Simulation summary

DFT-PBEsol run on ZrN(10-10) slab in P63/mmc, 8.2 Å thin film finished: mean nearest-neighbour distance = 2.223 Å, separation of the film's two opposite outermost atomic planes = 6.864 Å, shortest interatomic distance d_min = 2.188 Å
SevenNet-l3i5 (machine-learned potential) run on AlInSc2YN5 in Imm2 finished: highest zone-center phonon frequency of the computed cell = 644.1 cm-1
LAK run on HfGeSi4N8 in P1 finished: electron effective mass m* = 0.67 m₀
DFT-PBE run on TiHf2C3(001) slab in Immm, 19.1 Å thin film finished: E_vac − EF = 3.41 eV
DFT (LDA) run on ZnBe3O4(010) slab in Amm2, 10.2 Å thin film finished: computed band gap Eg = 0.00 eV
DFT-r2SCAN run on VNbO4 in I-4m2 finished: total magnetic moment per atom = 0.33 μ_B/atom
DFT-PBEsol run on Bi4Te2Se(11-20) slab in R-3m, 11.0 Å thin film finished: mean nearest-neighbour distance = 2.954 Å, separation of the film's two opposite outermost atomic planes = 8.682 Å, shortest interatomic distance d_min = 2.841 Å
PBE+D3(BJ) run on MoW2S5Te in Cm, two-dimensional structure, 2-layer-thick film (remark: doubtful) finished: ionization potential (IP) = 5.65 eV
DFT-r2SCAN run on C15 Laves phase Pd2Ba, Li atom occupying a Pd lattice site (Li_Pd), sublattice concentration 1/16 finished: substitution energy = 0.96 eV
PET-OMAD-S (machine-learned potential) run on Hg3Cd3Se5Te in P3m1 finished: c44 = 11.52 GPa, Voigt-Reuss-Hill Poisson ratio ν_VRH = 0.374
DFT-PBEsol run on MoTiZr2Si8 in P2 (remark: doubtful: it includes the strain energy of another functional's geometry) finished: formation energy per atom = -0.62 eV/atom
PBE0@PBE run on RbC2N3, slab cut parallel to the (100) plane, thickness t ≈ 9 Å finished: ionization potential (IP) = 7.40 eV